Calculated properties

## rhombohedral ZnHg$_{4}$Se$_{5}$ (R3m, rhombohedral)
BLYP results
V/N: 31.3 Å³/atom

## CuIn5S8 (F-43m)
PET-MAD-S 1.6 (machine-learned potential) results
V/N: 22.0 Å³/atom

## monoclinic GeSi$_{2}$N$_{4}$ (Pm, monoclinic)
GGA-PBEsol results
V/N: 11.1 Å³/atom

## NaCl-type tin arsenide, P = 4 GPa
GGA-PBEsol results
V/N: 22.2 Å³/atom

## trigonal Al$_{2}$CS (P3m1, trigonal)
PET-OMAD-S (machine-learned potential) results
V/N: 15.4 Å³/atom

## tetragonal NbHfSr$_{2}$O$_{6}$ (P4/mmm, tetragonal)
GGA-PBEsol results
V/N: 13.4 Å³/atom

## tetragonal GeSi$_{5}$N$_{8}$ (I-4, tetragonal), under biaxial strain of -1% in the (110) plane
r²SCAN results
V/N: 9.7 Å³/atom

## trigonal Hf$_{2}$SSe$_{3}$ (P-3m1, trigonal), P-3m1 site ordering, fraction of unlike pairs = 12%
PBE+D3(BJ) results
V/N: 23.5 Å³/atom

## tetragonal Sn$_{3}$ZnO$_{4}$ (P4mm, tetragonal), P = 1 GPa
rev-vdW-DF2 results
V/N: 17.0 Å³/atom

## orthorhombic La-123
PET-MAD-S 1.6 (machine-learned potential) results
V/N: 13.7 Å³/atom

## monoclinic Zn$_{3}$S$_{2}$Se (Cm, monoclinic)
GGA-PBEsol results
V/N: 20.3 Å³/atom

## monoclinic VTiTa$_{2}$C$_{4}$ (C2/m, monoclinic), uniaxial [010] strain of +1.2%
GGA-PBEsol results
V/N: 10.3 Å³/atom

## In3GaTe2Se2 (C2)
LAK results
V/N: 34.5 Å³/atom

## ε-indium monoselenide
PET-OMat-S+D3(BJ) (machine-learned potential) results
V/N: 29.3 Å³/atom

## tetragonal Sn$_{4}$PdCo (P4/mmm, tetragonal)
GGA-PBEsol results
V/N: 20.6 Å³/atom

## Sr2HfTiO6 (P4/mmm)
GGA-PBEsol results
V/N: 12.8 Å³/atom